Computed values

When HfO₈Zr₃ (space group P4̄m2, #115) ((001) in-plane biaxial strain of +1.5%) is calculated with HSE06@PBE, the calculated band gap is 5.87 eV.

We ran DFT (LDA) on HfSe₂Te₂Zr (space group Pm, #6) (+2% strain along [010], no Poisson relaxation) and found that its calculated band gap is 0.00 eV.